We ran ωB97M-V//ωB97X-D3(BJ) on the reactant complex of the gas-phase oxidative addition Ru(CO)3 + CH3CH2I → Ru(C2H5)I(CO)3 (singlet) (remark: not checked against measurements) and found that its ΔH(298 K) relative to separated reactants is -110.6 kJ/mol.
We ran r2SCAN-D4//ωB97X-D3(BJ) on the reactant complex of the gas-phase abstraction Ir(MeCp)(chd) + OH → Ir(cyclo[C(CH2)CHCHCHCH])(chd) + H2O (doublet; chd: 1,3-cyclohexadiene) (remark: not checked against measurements) and found that its ΔH(298 K) relative to separated reactants is -92.2 kJ/mol.
We ran PBE0-D3(BJ)//ωB97X-D3(BJ) on the reactant complex of the gas-phase insertion NbH3Cp2 + SiH2 → NbH2(SiH3)Cp2 (multiplicity: singlet) (remark: not checked against measurements) and found that its ΔH(298 K) relative to separated reactants is -122.6 kJ/mol.
When the product complex of the vapor-phase ligand redistribution PtF6 + AlH3 → PtHF5 + AlH2F (triplet state) is calculated with r2SCAN-D4//ωB97X-D3(BJ) (remark: not checked against measurements; strong spin-orbit coupling is left out), the ΔH(298 K) relative to separated reactants is -627.5 kJ/mol.
We ran PBE0-D3(BJ)//ωB97X-D3(BJ) on a ligand-transfer intermediate in the gas-phase reaction NbF5 + AlCl3 → NbClF4 + AlCl2F (on the singlet surface, new bonds made with the old ones still present) (remark: not checked against measurements) and found that its ΔH(298 K) relative to separated reactants is -112.4 kJ/mol.
When the prereaction complex for the insertion SiH4(g) + GeH2(g) → GeH3SiH3(g) (multiplicity: singlet) is calculated with PW6B95-D3(BJ)//ωB97X-D3(BJ) (remark: not checked against measurements), the ΔH(298 K) relative to separated reactants is -39.4 kJ/mol.
We ran r2SCAN-D4//ωB97X-D3(BJ) on the reactant complex of the gas-phase abstraction AlCl3 + CH3 → AlCl2 + CH3Cl (doublet) (remark: not checked against measurements) and found that its ΔH(298 K) relative to separated reactants is -47.2 kJ/mol.
When the pre-reaction complex for the gas-phase reaction MoOF4 + SiH3OH → Mo(OSiH3)(OH)F4 (singlet; second reactant: a molecular model of a lone silanol, in its smallest model; surface modeled: silica) is calculated with r2SCAN-D4//ωB97X-D3(BJ) (remark: not checked against measurements), the ΔH(298 K) relative to separated reactants is -62.0 kJ/mol.